an O vacancy near the interface of amorphous Al2O3 on amorphous In3GaZn2O8, 4.2 Å into the amorphous In3GaZn2O8 from interface 2, at a site bonded to 3 In; DFT-HSE06 (remark: one site in one model; a metastable level; the glass itself may hold the carrier; this method missed its lab check); thermodynamic charge-state transition energy (+1/0) measured from the valence band top of amorphous In₃GaZn₂O₈: 1.97 eV; trap depth below the conduction band of amorphous In₃GaZn₂O₈, +1/0 transition: 0.29 eV; thermodynamic charge-state transition energy (+1/0) measured from the valence band top of amorphous Al₂O₃: 2.45 eV; trap depth below the conduction band of amorphous Al₂O₃, +1/0 transition: 2.99 eV
O-deficient site (V_O) with added N close to the a-HfO₂/a-In₃GaZn₂O₈ interface, within non-crystalline HfO₂, 0.0 Å from interface no. 2; TASK (remark: one site in one model; the glass itself may hold the carrier; includes a wider rearrangement of the stack; the same calculation in HSE06 missed its lab check); thermodynamic charge-state transition energy (+4/+3) measured from the valence band top of amorphous In₃GaZn₂O₈: 0.26 eV; thermodynamic charge-state transition energy (+3/+2) measured from the valence band top of amorphous In₃GaZn₂O₈: 0.35 eV; thermodynamic charge-state transition energy (+2/-1) measured from the valence band top of amorphous In₃GaZn₂O₈: 0.97 eV